| Formula | Space group | System | Theory | Remark | Result |
|---|---|---|---|---|---|
| NbMoNi4Si6 | Pm | - | MS-B86bl | - | computed bandgap 0.00 eV |
| BaGa2O4 | C2 | - | r²SCAN | - | ε(0) 11.2 |
| Ra2SrHf2O7 | I4/mmm | at the lattice parameters of Ba2SrHf2O7 | HSE | - | lowest optical phonon frequency at Γ (imaginary shown as negative) 31.84 cm-1 |
| Ba2AgCuTe2F2 | P-4m2 | at p = 2 GPa | GGA-PBEsol | doubtful | mean electronic dielectric constant ε_∞ 6.923; orientationally averaged refractive index in the long-wavelength limit 2.631 |